C15H18N2 (P-1, No. 2) was studied in r2SCAN+rVV10, where its carbon 2p occupation number per atom equals 2.8, its occupied C 2p band centre relative to the VBM equals -5.19 eV, its hydrogen 1s occupation number per atom equals 0.6, its occupied H 1s band centre relative to the VBM equals -5.66 eV, its nitrogen 2p occupation number per atom equals 3.7 and its occupied N 2p band centre relative to the VBM equals -4.84 eV.

Al3ZnCu12 (P4/mmm, No. 123) was studied in DFT-r2SCAN, where its copper 3d occupation number per atom equals 9.8, its centroid of the occupied Cu 3d PDOS (EF = 0) equals -3.46 eV, its zinc 3d occupation number per atom equals 10, its centroid of the occupied Zn 3d PDOS (EF = 0) equals -7.71 eV, its aluminum 3p occupation number per atom equals 2.8 and its centroid of the occupied Al 3p PDOS (EF = 0) equals -4.14 eV.

manganostibite (Mn7SbO12As) was studied in r2SCAN+U, where its manganese 3d occupation number per atom equals 5.2, its occupied Mn 3d band centre relative to the VBM equals -2.97 eV, its antimony 5s occupation number per atom equals 0.7, its occupied Sb 5s band centre relative to the VBM equals -9.54 eV, its antimony 5p occupation number per atom equals 1.1 and its occupied Sb 5p band centre relative to the VBM equals -6.45 eV.

Within DFT-r2SCAN, YNi4Rh (Cmmm) is found to have an yttrium 4d occupation number per atom of 2.2, a centroid of the occupied Y 4d PDOS (EF = 0) of -2.72 eV, a nickel 3d occupation number per atom of 8.8, a centroid of the occupied Ni 3d PDOS (EF = 0) of -1.96 eV, a rhodium 4d occupation number per atom of 8.4 and a centroid of the occupied Rh 4d PDOS (EF = 0) of -2.63 eV.